First-principles data

At the PBEsol on HSE06 geometries level, $\mathrm{Mo_{Al}}$ in sapphire (aluminium oxide) (charge 0, spin 3/2, about C3 symmetry, nucleus: Al with 6 O at 1.85 to 2.00 Å, 3.53 Å from the atom with the most spin, mean of 3 alike) (remark: the isotropic part lacks core polarization) shows an isotropic ²⁷Al hyperfine coupling a of 7.07 MHz and an axial ²⁷Al hyperfine coupling b (A∥ = a + 2b) of 0.76 MHz.

At the r²SCAN+rVV10 level, 6-atom Fe cluster on the Ti(0001) surface (lowest total energy among the structures sampled, no cluster-surface reaction) (remark: this method missed its lab check; a larger cell may hold a lower, longer shape; the slab's magnetism may be an artefact; its magnetic state differs between methods) shows a binding energy per atom against isolated adatoms (positive if bound) of 0.41 eV, an energy to detach one atom as an isolated adatom of 0.35 eV, an energy per atom relative to the bulk metal of 0.56 eV, a binding energy per atom against free atoms (positive if bound) of 4.32 eV and an energy to split into adsorbed clusters of 4 and 2 atoms of 0.62 eV.

At the r²SCAN on PBEsol geometries level, random substitution of ruthenium by zirconium in elemental ruthenium in #194 (c = 12.0/100 per lattice site) shows a density of states at the Fermi level of 0.81 states/(eV atom).

According to DFT-r2SCAN, $\mathrm{Os_{N}}$ in divanadium nitride in #162 (lowest-energy inequivalent site, rich limits bounded by the elemental phases or spontaneous vacancy formation, competing compounds not considered) (remark: not checked against measurements) has a solution energy (V-rich, Os from bulk Os) of 3.86 eV and a solution energy (N-rich, Os from bulk Os) of 7.15 eV.

According to DD-PBE0 on HSE06 geometries, the ($\mathrm{B_{Ga}}$–$\mathrm{P_{N}}$) defect complex in gallium mononitride (charge +1, spin 1/2, about Cs symmetry, nucleus: Ga with 3 N at 1.92 to 1.93 Å and 1 P at 2.25 Å, 2.25 Å from the atom with the most spin, mean of 2 alike) (remark: this charge is never the stable one; the isotropic part lacks core polarization) has an isotropic ⁶⁹Ga hyperfine coupling a of -36.3 MHz and an axial ⁶⁹Ga hyperfine coupling b (A∥ = a + 2b) of 4.00 MHz.

According to r²SCAN+rVV10, freestanding monolayer h-BN with Pb substituted at the N site (remark: depends on the cell's size; not checked against measurements) has a formation energy when neutral (from fcc Pb and N2 gas) of 8.87 eV.

At the HSE06 on r²SCAN geometries level, an In atom (bonded to 3 O and 1 H; to 5 O without the defect; 1.85 Å from the defect) at an O vacancy holding one H (charge -1; as H on metal; the missing O was bonded to 1 In and 2 Ga; nearest metals Ga at 1.7 Å, In at 2.0 Å, Ga at 3.0 Å, Ga at 3.5 Å and Ga at 3.5 Å) in amorphous InGaO_x (In/Ga = 1/1) (remark: such values missed their lab check, which had only other elements; a learned potential made the glass; it may ionize in a larger cell; metals trap two of the electrons, and in HSE06 such forms are almost never as stable as charge +1; includes a lasting rearrangement of the glass) shows a quadrupole coupling C_Q of ¹¹⁵In of -218 MHz.

At the r²SCAN with a full core hole level, an O atom (neighbours Ga at 1.86 Å (which has 4 O), Ga at 1.88 Å (4 O), In at 2.07 Å (5 O)) in amorphous In-Ga-Zn-O (In:Ga:Zn = 3:2:1) (quenched sample no. 2, free of defects, convolved with a 1 eV broadening function, energies calibrated on the observed peak of ZnO) (remark: such values missed their lab check; a learned potential made the glass) shows an onset of the O K-edge absorption (where the cross-section reaches 0.25 Mb) of 532.80 eV, a centroid of the O K-edge absorption (over 528 to 548 eV) of 538.61 eV, a peak energy of the O K-edge absorption (1st of 3 peaks) of 534.7 eV, a peak energy of the O K-edge absorption (2nd of 3 peaks) of 537.2 eV and a peak energy of the O K-edge absorption (3rd of 3 peaks) of 539.1 eV.

According to DFT-HSE06, an O vacancy holding one H (charge 0; as H on metal; the missing O was bonded to 1 Ga and 3 Zn; nearest metals Zn at 1.7 Å, Zn at 2.0 Å, Ga at 2.2 Å, Zn at 2.7 Å and Zn at 3.0 Å) in amorphous Ga-Zn oxide (Ga:Zn = 1:1) (remark: not checked against measurements; a learned potential made the glass; it may ionize in a larger cell) has an energy relative to the mean of the two neighbouring charge states (positive if this form is never stable) of 1.04 eV.

According to DFT-r2SCAN, an O atom (neighbours Ga at 1.83 Å (which has 4 O), Zn at 1.96 Å (3 O), In at 2.09 Å (5 O); 2.73 Å from the defect) at interstitial H (charge -1; as H on metal; nearest metals Zn at 1.6 Å, In at 1.9 Å, In at 3.0 Å, In at 3.4 Å and In at 3.5 Å) in amorphous In-Ga-Zn oxide (In:Ga:Zn = 3:1:1) (remark: such values missed their lab check; a learned potential made the glass; usually not the lowest form at this charge; the sign means little, as η is near 1) has a quadrupole coupling C_Q of ¹⁷O of 4.35 MHz and a field-gradient asymmetry η of 0.88.

At the r²SCAN on HSE06 geometries level, the ($\mathrm{B_{Al}}$–$\mathrm{N_{i}}$) defect complex in aluminium nitride (charge +2, spin 1/2, about Cs symmetry, nucleus: Al with 4 N at 1.85 to 2.09 Å, 2.98 Å from the atom with the most spin, mean of 2 alike) (remark: the isotropic part lacks core polarization) shows an isotropic ²⁷Al hyperfine coupling a of 32.5 MHz and an axial ²⁷Al hyperfine coupling b (A∥ = a + 2b) of 4.27 MHz.

According to rev-vdW-DF2//r²SCAN+rVV10, the reaction 1/2 F2(g) → F(surface) on F/Au(111) with 27.5 F atoms nm⁻² adsorbed on the originally clean surface (simulation cell with a 0.87 nm² cross-section parallel to the surface) (remark: r2SCAN+rVV10 missed its lab check; a rebuilt layer, which a real surface needn't reach) has a mean reaction energy (from zero up to this coverage) of -1.51 eV and a mean reaction energy (from 20.6 per nm² up to this coverage) of -1.46 eV.

According to B3LYP-D4/C-PCM, the reaction of H$_3$PO$_4$ with Ge(OGeH$_3$)$_2$(OH)–OGeH$_3$ (model compound for GeO$_2$) that cleaves the Ge–O linkage in aqueous solution (3 added explicit waters, c(etchant) = 1 mol/L, along the associative path) (remark: this method missed its lab check) has a Gibbs energy rise at 25 °C (between the two points that set ωB97M-V's barrier) of 20.7 kJ/mol.

At the DFT-PBEsol level, Sc-doped monoclinic HfO$_2$ (P21/c) with Sc on 6.25% of cation sites and charge-compensating vacancies on 1.56% of O sites (in-plane cell vectors of the polar phase's (001) plane scaled by -2% biaxial strain, own orientation of lowest energy, one special quasi-random Hf$_{30}$Sc$_2$O$_{63}$ cell) (remark: not checked against measurements) shows an energy relative to the polar Pca21 film of -48.3 meV per formula unit.

According to r²SCAN+rVV10, the band of the Al-O stretch of OH bonded to Al and In (one mode per cell) at the reacting site before the step O-AlCl2* + H2O → O-AlCl(OH)* + HCl (earlier: AlCl3 monomer binds at O-H and loses Cl as HCl) on InGaZnO$_4$ (amorphous, surface OH: 6.9 nm⁻²) (cell covering 1.2 square nanometres) (remark: one small patch, and a learned potential made the glass) has a mean length of the stretching bonds of 1.786 Å and a Cartesian force constant between the bond's two atoms (along the bond) of 13.2 eV/Å².

At the DFT-HSE06 level, $\mathrm{Co_{Al}}$ in rhombohedral lanthanum aluminum oxide in #167 (M$_{tot}$ = 2 μ_B at q = 0, M$_{tot}$ = 3 μ_B at q = -1, metastable state at q = 0) (remark: a lower electronic state was found) shows a mass-weighted displacement ΔQ between the charge states (0/-1) of 1.73 amu^½ Å and a largest displacement of an atom between the charge states (0/-1) of 0.13 Å.